surface-fluorinated monoclinic HfO<sub>2</sub>(001) bearing 7.6 bridging fluorine atoms per square nanometer, Si atom (bonded to 4 H) of intact adsorbed SiH4, surface coverage 0.95 nm⁻² by r²SCAN ΔSCF on r²SCAN+rVV10 geometries (remark: its lab check passed, but had no case like this; one of several forms of this termination; the surface is metastable, as it has a lower form) -> Si 2p3/2 core-level binding energy (CLBE, from the surface's pre-adsorption vacuum level, aligned to one measured peak) 106.83 eV